Simulation summary

- gas-phase dissociative ionization e⁻ + ZrCp(OH)3 → Zr(OH)3⁺ + Cp + 2 e⁻: ωB97M-V//ωB97X-D3(BJ) (remark: not checked against measurements) Eth (thermochemical, 0 K) 10.27 eV
- wurtzite AlN (space group No. 186), nearest-neighbor C_N–V_N pair, charge +3, spin 1/2, about Cs symmetry, nucleus: Al with 2 N at 1.80 Å and 1 C at 1.89 Å, 1.89 Å from the atom with the most spin: r²SCAN on HSE06 geometries (remark: the isotropic part lacks core polarization) ²⁷Al isotropic hyperfine coupling constant -44.1 MHz, axial hyperfine coupling constant b of ²⁷Al with A∥ = a + 2b -1.18 MHz
- Mo (space group No. 229), vacancy-mediated Mg diffusion on the Mo sublattice, path: the lowest for long-range travel: RPBE (remark: a rival form or path lies close; the same calculation in PBEsol missed its lab check) lowest principal value of the migration dipole tensor, P_saddle − ⟨P_ground⟩ with the ground state averaged over its orientations (positive when it dilates the lattice) -3.4 eV, intermediate principal component of the activation elastic dipole, saddle point minus orientation-averaged ground state (positive if it expands the crystal) 0.9 eV, highest principal value of the activation elastic dipole tensor (saddle point minus orientation-averaged ground state, positive for expansion) 3.2 eV
- HfSi (space group Pnma), Si on Hf's site paired with one Hf vacancy: r²SCAN + transition-state theory with r²SCAN vibrations (remark: this method missed its lab check on diffusion in compounds; a lower path may exist) log10(D_defect,a / cm² s⁻¹) at 300 °C -35.0
- AlClI3(ads) → AlClI2(ads) + I(ads) on Al3Sc(111) with mixed Al/Sc termination: rev-vdW-DF2 (remark: this method puts whole depositions too far uphill) reaction energy at infinite separation of the adsorbed species -0.84 eV
- Hhfac adsorbed on Cu(111), Hhfac: hexafluoroacetylacetone (enol): rev-vdW-DF2 (remark: this method missed its lab check) chemisorption or physisorption energy (negative if bound) -0.47 eV, formation energy ΔEf with respect to gaseous H2O, CH4, HF and H2 9.28 eV
- gaseous RuCpEt(CO), name: carbonyl(cyclopentadienyl)(ethyl)ruthenium: binary-encounter-Bethe (BEB) theory on Hartree-Fock orbitals with an ωB97M-V threshold (remark: not checked against measurements; Hartree-Fock's electronic state may differ from DFT's) maximum of the total ionization cross section σ_ion(E) for electron collisions 24.0 Å², E(σ_max) for electron-impact ionization 78 eV
- CH2C(ads) → CHC(ads) + H(ads) on HfN(100) with mixed Hf/N termination: optB88-vdW//rev-vdW-DF2 (remark: the same calculation in rev-vdW-DF2 missed its lab check; the program warned about an electronic state) forward barrier Ea,fwd, referenced to the adsorbed reactant 0.29 eV